rev-vdW-DF2//r2SCAN+rVV10 gives (dimethylamino)dimethyl(3,3,3-trifluoropropyl)silane adsorbed on amorphous SiO₂ with a methylated surface, used as a model of SiOCH, having 2.8 Si-CH₃ and 1.4 OH per square nanometer (1.45 nm² surface unit cell) (remark: not checked against measurements; one patch of a glass that a learned potential made; the slab may have a lower form) an adsorption energy for molecular (undissociated) adsorption, negative if favourable of -0.88 eV.
PBEsol on HSE06 geometries predicts that an oxygen self-interstitial neighboring an oxygen self-interstitial in ZrHfO₄ in Pc (polar orthorhombic phase, Hf and Zr in alternate (001) planes, charge -1, spin 1/2, about C1 symmetry, nucleus: Hf with 7 O at 2.06 to 2.24 Å, 2.06 Å from the atom with the most spin) (remark: this charge is never the stable one) has a ∫(ρ↑ − ρ↓) dV over the atom's Voronoi cell of -0.006 electrons.
rev-vdW-DF2 predicts that the reaction Ti(HBr)(NH2)* → Ti(NH2)* + HBr* on N/Ti-terminated TiN(100) (remark: this method missed its lab check; freeing the products takes more than this barrier; a reactant or product has no intact minimum) has an E_TS − E_IS, with the adsorbed reactant as initial state of 0.48 eV.
HSE06 on r2SCAN+rVV10 geometries predicts that the antipolar Pbca polymorph of Hf₀.₅Zr₀.₅O₂ containing 6.25% niobium in its cation sublattice and 3.12% nitrogen in its anion sublattice (zero pressure, one Hf₁₅Zr₁₅Nb₂O₆₂N₂ SQS) (remark: not checked against measurements) has a computed VBM–CBM gap (counting any defect levels) of 4.5 eV.
PBEsol ΔSCF on HSE06 geometries gives an O atom (bonded to 3 Al at 1.76 to 1.95 Å; 2.6 Å from the defect's centre; 5.6 Å into the amorphous Al2O3 from the interface) at an O vacancy (charge 0; 4.5 Å into the amorphous Al2O3 from the interface) in a stack of cation-terminated In₀.₅Ga₀.₅As(001)/Al₂O₃ heterostructure (remark: atoms' shifts narrowly missed their lab check; one small model of the interface; the alloy is an ordered stand-in) an O 1s binding energy shift with respect to the same atom without the defect of -0.16 eV, an initial-state part of the defect-induced O 1s BE shift (same atom, with vs. without the defect) of 0.11 eV and a final-state (screening) contribution to the O 1s binding energy shift relative to the same atom in the defect-free structure of -0.27 eV.
PBEsol on HSE06 geometries predicts that a fluorine-for-carbon substitution in 4H-SiC in P6₃mc (4H polytype, charge +2, spin 1/2, on the quasi-cubic site of C, about Cs symmetry, nucleus: Si with 3 C at 1.82 to 1.84 Å, with the most spin, mean of 2 alike) (remark: this charge is never the stable one; the isotropic part lacks core polarization) has an A_iso(²⁹Si) of -79.0 MHz and an axial component b of the ²⁹Si hyperfine tensor (A∥ = a + 2b) of -28.4 MHz.
r2SCAN + harmonic transition-state theory gives a Si dangling bond (backed by two Si and one Ge) near the interface of HfO2/SiO2 on Si0.75Ge0.25(001) strained to Si (0.4 Å into the Si0.75Ge0.25 from interface 1, the upper (001) face of Si0.75Ge0.25 against SiO2, total charge +1, reaction: Si-H → bare Si + H in a nearby bond) (remark: one path at one site in one model; the products have a lower arrangement; only H's modes are counted; no tunnelling; the same calculation in HSE06 missed its lab check) a reverse-rate isotope ratio, H over D, at T = 125 °C of 2.1 and a reverse-rate isotope ratio, H over D, at T = 400 °C of 1.7.
rev-vdW-DF2 predicts that dmap adsorbed on Al-terminated θ-CuAl2(001) precovered with 10.9 O per nm² (1.46 nm² cell, dmap: 1-dimethylamino-2-propoxide) (remark: the surface itself rearranges; the layer rearranges into a lower form than its reference; the layer has a lower arrangement that the search missed; may include a further rebuilding of the surface) has a d_min(O–Al), adsorbate O to surface Al of 1.88 Å, a d_min(N–Al), adsorbate N to surface Al of 2.08 Å, a C–C bond distance in the adsorbate of 1.52 Å, an intra-adsorbate C–O bond length of 1.47 Å and an intra-adsorbate C–N bond length of 1.49 Å.
r2SCAN+rVV10 predicts that the reaction C2H5O* + H2O → EtOH + OH* at a full inhibitor layer of ethanol (bound by EtOH + OH* → C2H5O* + H2O; 5.9 per nm²) on amorphous HfO2 with 6.7 OH per nm² (1.19 nm² cell) (remark: one patch of a glass that a learned potential made; the reference surface relaxed to a lower form) has an O-Hf distance of the bond formed in the reaction, in the product geometry of 2.00 Å.
HSE06 gives C15b Laves phase SnCu₄Mg (r2SCAN lattice parameters and atomic positions) a Sharvin conductance per unit area through the (001) plane of 0.302 ×10¹⁵ S/m², a Sharvin conductance per unit area through the (110) plane of 0.317 ×10¹⁵ S/m² and a Sharvin conductance per unit area through the (111) plane of 0.304 ×10¹⁵ S/m².
RPBE on r2SCAN geometries predicts that Pd substituting for Ti in amorphous TiN (site-averaged) (remark: not checked against measurements; a learned potential made the glass; sites were chosen for an easy hop of the host's atom) has a binding energy to a neighboring Ti vacancy (positive = attractive) of -0.33 eV.
RPBE//rev-vdW-DF2 predicts that Al(CH₃)₃Cl(a) → Al(CH₃)₃(a) + Cl(a) on Al₃Sc(111)-Al/Sc (remark: an adsorbate has partly split; the path may rise further; only an estimate, as no saddle converged) has an E_TS − E_IS, with the adsorbed reactant as initial state of 0.20 eV.
HSE06 on r2SCAN geometries gives an O atom (bonded to 4 In; 3.60 Å from the defect) at interstitial H (charge +1; as a hydroxyl; nearest metals Zn at 2.4 Å, In at 2.6 Å, Ga at 2.6 Å, In at 2.8 Å and In at 2.9 Å) in non-crystalline InGaZnO₄ formed by cooling at 270 kelvin per picosecond (remark: such values missed their lab check; a learned potential made the glass) a C_Q(¹⁷O) of -3.90 MHz.
r2SCAN+rVV10 predicts that the reaction Ge2H6(g) + H* → GeH3* + GeH4(g) (exchange with a surface group; the molecule's Ge atom gives one of its own H atoms to the leaving group, and takes the surface's) at a surface Ge atom on H-covered Ge(111) (surface cell area 1.25 nm²) has a zero-point energy correction to the adsorption energy before reaction of 0.02 eV and a change in zero-point energy from the separated reactants to the separated products of -0.01 eV.
B3LYP-D4/C-PCM gives the aqueous cleavage of the Si-O bond of Si(OH)2F-OSiH3 (a cluster model of SiO2) by water (helped by H3PO4) (3 further explicit waters, etchant at 1 mol/L, associative path) (remark: this method missed its lab check) a free-energy increase ΔG at 25 °C between the two states identified by ωB97M-V as setting the barrier of 51.9 kJ/mol.
r2SCAN+rVV10 gives a C atom (in C5H9O2; bonded to 3 H and C; one of 2 alike) of reacted acetylacetone (enol) (turned into C5H9O2 (with H from the slab, on Si)) on H:Si₀.₅Ge₀.₅(100)-(2×1) with both atoms of every dimer singly H-terminated (coverage 0.82 × 10¹⁴ cm⁻²) (remark: one random arrangement of the alloy; other products may be lower) an internuclear distance of the carbon-hydrogen bond of 1.09 Å, a C-C bond distance of 1.52 Å and a height z (z = 0 at the top heavy atom of the adsorbate-free surface) of 2.7 Å.